{"compound": "Ru", "space_group": "P63/mmc, hexagonal", "system": "migration of a substitutional Nb impurity atom into a neighboring V_Ru, jump distance 2.64 Å, fractional displacement (0.33, 0.67, 0.5)", "method": "DFT (PBEsol)", "remark": "not checked against measurements", "energy barrier Eb [eV]": 1.03}
{"compound": "W", "space_group": "Im-3m, cubic", "system": "migration of a substitutional Pd impurity atom into a neighboring V_W, jump distance 2.74 Å, fractional displacement (0.5, 0.5, 0.5)", "method": "DFT (PBEsol)", "remark": "not checked against measurements", "energy barrier Eb [eV]": 0.82}